Calculated properties

[r2SCAN] beryllium diphosphide (BeP2) in #92 (remark: signs depend on the cell's orientation): electrons' part of the Pockels coefficient (r41) = 0.00 pm/V
[r²SCAN+U] YCrTiO5 in #55: rms displacement at 298 K (Y, a) = 0.071 Å, rms displacement at 298 K (Y, b) = 0.061 Å, rms displacement at 298 K (Y, c) = 0.066 Å, rms displacement at 298 K (Cr, a) = 0.062 Å, rms displacement at 298 K (Cr, b) = 0.055 Å, rms displacement at 298 K (Cr, c) = 0.054 Å